Q: What does r2SCAN ΔSCF on r2SCAN+rVV10 geometries give for a C atom (in a molecule with no bond to the surface; bonded to O and 2 C; one of 2 alike) of intact adsorbed acetylacetone (enol) on am-SiO2 with a surface OH concentration of 4.1 per nm² (coverage 0.69 per nm²) (remark: its lab check passed, but had no case like this; one small patch, and a learned potential made the glass; the surface is metastable, as it has a lower form)?
A: The core-level C 1s binding energy (from the vacuum level of the adsorbate-free surface, calibrated to one measured line) is 292.95 eV.